Computed values

## Σ3 (55-1)/(117)[1-10] asymmetric tilt grain boundary in fcc Cu, pulled along its normal at 0 K with the lateral lattice held, 53-site bicrystal 2.5 Å across at its narrowest with boundaries 13 Å apart, 450 eV cutoff, strain counted from the clean bicrystal's length, tension positive
PBEsol results
normal traction at 14.25% strain: 16.0 GPa

## K substituting for Au at the Σ7 (321)[-111] symmetric tilt grain boundary in fcc Au, one K atom per 0.32 nm² of boundary, pulled along its normal at 0 K with the lateral lattice held, 44-site bicrystal 5.1 Å across at its narrowest with boundaries 12 Å apart, strain counted from the clean bicrystal's length, tension positive
RPBE results
normal traction at 0% strain: -4.0 GPa
normal traction at 3% strain: -1.0 GPa
normal traction at 6% strain: -1.0 GPa
normal traction at 9% strain: -1.6 GPa
normal traction at 12% strain: -0.3 GPa
normal traction at 15% strain: 1.6 GPa